At the PBEsol+DMFT at 600 K with a fixed double counting, paramagnetic level, HfTi$_{2}$C$_{3}$ (hafnium titanium carbide) (Immm) shows a paramagnet's gap by DMFT of 0.0 eV, a mass enhancement by DMFT of 1.03, an electronic heat capacity coefficient γ by DMFT, per formula unit of 2.2 mJ/(mol K²), a largest instantaneous local moment along one axis by DMFT of 1.48 μB and a paramagnet's largest lasting local moment along one axis by DMFT of 0.03 μB.
At the r2SCAN+rVV10 level, Gd$_{2}$SnO$_{5}$ (gadolinium tin oxide) (P2$_{1}$2$_{1}$2$_{1}$) shows a density of 7.91 g/cm³, an energy above competing phases of 71 meV/atom and a cohesive energy of 6.37 eV/atom.
At the r2SCAN+U level, Co$_{2}$O$_{5}$P (C2/c) shows an energy of formation of -1.83 eV/atom.
At the r2SCAN meta-GGA level, intermetallic Cs$_{4}$LiInSn$_{3}$ (P-1) shows a net moment of 0.00 μB/atom.
At the HSE06 hybrid DFT level, perovskite RhBiO$_{3}$ shows a theoretical least direct gap of 1.98 eV.
According to r2SCAN+rVV10, Mn$_{2}$Be$_{2}$Zn$_{2}$Ba$_{2}$As$_{2}$Te$_{5}$ (110) (I-4m2) has a surface energy of 0.76 J/m2.
According to r2SCAN meta-GGA, Mo$_{3}$VNa$_{2}$K$_{2}$O$_{12}$ (111) (P4mm) has a surface energy of 0.99 J/m2.
At the r2SCAN meta-GGA level, Y$_{2}$CuHfO$_{6}$ (yttrium copper hafnium oxide) (P2$_{1}$/c) shows a largest atomic moment of 0.51 μB and a magnetisation of 0.00 T.